Computed values

When Ta2NbWMo2 [Cmm2] is calculated with PET-OMat-S (machine-learned potential) (remark: without LO-TO splitting), the ω_max(Γ) is 218 cm-1.
When substitutional I on the Te site (ITe) (site 2 of 5) in Li2SiMoTe6 [Cm] (substituted fraction x = 1/18) is calculated with DFT (PBE) (remark: doubtful), the total spin moment per cell is 0.000 μ_B and the largest local spin magnetic moment μ_spin is 0.441 μ_B.